Computed values

clean ruthenium (0001) surface, reaction [C2H5O]* + Hf(MeCp)2Me(OMe) → Me* + [C2H5O]Hf(MeCp)2(OMe) (Hf(MeCp)2Me(OMe) = methoxo(methyl)bis(methylcyclopentadienyl)hafnium) at a full inhibitor layer of ethanol (bound by EtOH → C2H5O* + ½ H2; 5.7 per nm²), in-plane cell area 1.57 nm² by r2SCAN+rVV10 (remark: an unconfirmed saddle) → reacting Hf-O distance at the transition state 2.88 Å, reacting Hf-C distance at the transition state 2.70 Å, reacting C-Ru distance at the transition state 2.21 Å